crystal	symmetry	system	theory	remark	result
bare hexagonal La2O3(0001) surface	-	Cl atom (bonded to 3 La of the surface) of reacted SiMe3Cl (split into C3H9Si (on O) and Cl (on La)), coverage = 0.83/nm2	PBEsol ΔSCF on r²SCAN+rVV10 geometries	not checked against measurements; other products may be lower; a little less sure, as it converged slowly	Cl 2p3/2 XPS chemical shift from Cl bound to Si in gas-phase chlorotrimethylsilane (TMSCl) -2.89 eV
Si	-	Sb_Si–Au_Si pair, charge +1, spin 1/2, about Cs symmetry, nucleus: Si with 3 Si at 2.32 to 2.35 Å and 1 Au at 2.42 Å, with the most spin	DD-PBE0 on HSE06 geometries	the ground state is unsure; the isotropic part lacks core polarization	Fermi-contact hyperfine coupling a for silicon-29 -70.2 MHz; silicon-29 dipolar hyperfine coupling constant (A∥ − A_iso)/2 -29.9 MHz
the reaction RuCp2* → Ru(cyclo[CCHCHCHCH])(Cp)* + H* on Ru(10-15) precovered with 8.9 O per nm²	-	1.69 nm² cell	rev-vdW-DF2	this method missed its lab check on clean surfaces' barriers; the layer has a lower arrangement that the search missed; the layer rearranges into a higher form than its reference, and a lower one may exist; the search may have missed a lower arrangement of the layer	transition-state energy referenced to the vapour-phase reactant -1.41 eV
adsorbate-free Ta(110)	-	surface Ta atom (bonded to H and 10 Ta; level with the adsorbate-free surface's top heavy atom; one of 2 alike) beside reacted HBr (split into Br (on Ta) and H (on Ta)), coverage = 0.81/nm2	r²SCAN+rVV10	other products may be lower	bonded Ta–H distance 2.01 Å; shortest Ta–Ta bond length 2.76 Å; length of the longest tantalum–tantalum bond 3.34 Å
amorphous Ga-Zn oxide (Ga:Zn = 1:5)	-	O atom (neighbours Zn at 1.91 Å (which has 4 O), Zn at 1.93 Å (4 O), Zn at 1.95 Å (4 O)), defect-free, quenched sample 7, 1 eV broadening, energy scale calibrated to ZnO's measured peak	r²SCAN with a full core hole	such values missed their lab check; a learned potential made the glass	energy position of peak 5 of 5 in the O K-edge X-ray absorption near-edge structure 545.4 eV
a-InGaZnO4 obtained at a quenching rate of 3 K ps⁻¹	-	O atom (of a hydroxyl; neighbours Ga at 1.83 Å (which has 4 O), Zn at 1.97 Å (5 O); H at 1.002 Å; 1.0 Å from the defect) at interstitial H (charge -1; as a hydroxyl; nearest metals Ga at 2.4 Å, Zn at 2.4 Å, In at 2.5 Å, In at 2.8 Å and Ga at 3.3 Å)	r²SCAN ΔSCF	a learned potential made the glass; it may ionize in a larger cell; metals trap two of the electrons, and in HSE06 such forms are almost never as stable as charge +1; includes a lasting rearrangement of the glass; without the cell's charged background, about 0.2 eV higher per unit of positive charge	XPS chemical shift ΔE_b of the O 1s level relative to its mean in the defect-free film 1.36 eV
the reaction CH2CHCHCH* → CHCHCHCH* + H* on Hf/N-terminated HfN(100)	-	-	harmonic transition-state theory on rev-vdW-DF2	this method missed its lab check on barriers	log10 of the forward rate constant in s⁻¹ at 200 °C 2.9; log10 of the forward rate constant in s⁻¹ at 300 °C 4.6; log10 of the forward rate constant in s⁻¹ at 400 °C 5.9; common logarithm of the rate constant of the back reaction in s⁻¹ per site, at 300 °C and unit coverages 5.7
amorphous SiO2 surface with F at an areal density of 4.1 atoms/nm²	-	P atom (bonded to 3 O and C) of intact adsorbed BuPO3H2, coverage = 0.69/nm2	r²SCAN on r²SCAN+rVV10 geometries	one small patch, and a learned potential made the glass; the surface is metastable, as it has a lower form	ground-state q_Bader(P) 3.46 e; q_Bader(P) with the core hole (hole charge included) 2.79 e; change in adsorbate Bader electron population from the ground state to the core-hole state (overestimates electron transfer) 0.12
aqueous cleavage of the Si-O bond of Si-OH at a corner of the cage Si4O6, whose other corners bear H (a cluster model of SiO2) by HF	-	plus 3 explicit H2O, etchant conc. 1 M, proceeding associatively	ωB97M-V/SMD//B3LYP-D4	this method missed its lab check	relative electronic energy of the product complex (separated reactants set to zero) -27.4 kJ mol⁻¹
rhombohedral Sb2Te3	R-3m	Cd_Sb defect	r²SCAN+rVV10	-	net atomic charge of Cd from Bader analysis, defect charge state -1 0.62 e
CH3NCH(a) → CH3N(a) + CH(a) at the Al-terminated NiAl(100) surface	-	-	harmonic transition-state theory on rev-vdW-DF2	this method missed its lab check on barriers	log10 of the forward rate constant in s⁻¹ at 200 °C 1.7; log10 of the forward rate constant in s⁻¹ at 300 °C 3.8; log10 of the forward rate constant in s⁻¹ at 400 °C 5.4; common logarithm of the rate constant of the back reaction in s⁻¹ per site, at 300 °C and unit coverages 2.6
Ni3Si	Pm-3m	Ta migration by the vacancy mechanism, on Ni's site, paired with a vacancy of Ni	optB86b-vdW on r²SCAN geometries	not checked against measurements; an upper bound; activation energies built on it missed their lab check	activation energy for migration in three dimensions 0.94 eV; peak energy of the highest impurity–vacancy exchange step, measured from the most strongly bound impurity–vacancy pair 0.42 eV
the reaction CoH(PF3)4* → Co(PF3)4* + H* on Co/Si-terminated CoSi(100) precovered with 2.6 N(CH3)2 per nm²	-	1.56 nm² cell	optB88-vdW//rev-vdW-DF2	the same calculation in rev-vdW-DF2 missed its lab check on clean surfaces' barriers; the clean surface's value is doubtful	transition-state energy relative to that on the clean surface, both referenced to the gas phase 0.22 eV
antipolar Pbca phase of Hf0.5Zr0.5O2 with Ca substituted on 6.25% of the cation sites and 3.12% of the O sites vacant for charge compensation	-	film constrained in plane to the (001) net of the polar phase, biaxially strained by 0%, own lowest-energy orientation, alloy modeled by one Hf15Zr15Ca2O62 SQS	r²SCAN+rVV10	not checked against measurements	shortest axis of the pseudocubic unit cell 5.045 Å; intermediate pseudocubic lattice parameter 5.093 Å; pseudocubic long-axis length 5.257 Å
zircon-type ZrSiO4	-	V_O defect, total magnetic moment 0 μB for q = 0 and 1 μB for q = -1	r²SCAN + one-dimensional multiphonon theory with HSE06 coupling	from an extrapolated curve; such values missed their lab check badly, and real capture can be far faster	electron capture cross-section σ_n at 300 K via direct multiphonon emission, defect charge q = 0 before capture 4e-16 cm²
AlN	-	Pd_Al defect, charge -2, spin 1/2, about Cs symmetry, nucleus: N with 4 Al at 1.89 to 1.91 Å, 3.15 Å from the atom with the most spin	r²SCAN on HSE06 geometries	in a test radical the isotropic part was over 25% off the all-electron value	¹⁴N isotropic hyperfine coupling constant 9.35 MHz; axial part b of the ¹⁴N hyperfine interaction (A∥ = a_iso + 2b) 1.32 MHz